Computed values

- Sr₃Al₂Si₂ (C2/m, monoclinic), substitutional Sn on the Al site (SnAl), site fraction 1/10: MS0 (remark: doubtful: it includes the strain energy of another functional's geometry) ΔE_sub 0.03 eV
- UAgCu₄ (F4̄3m, cubic), substitutional Ta on the U site (TaU), site fraction 1/4: r2SCAN (remark: not the ground state; doubtful: the cells may be in different spin or electronic states, so their differences needn't come from the stated change) ΔE_sub 0.03 eV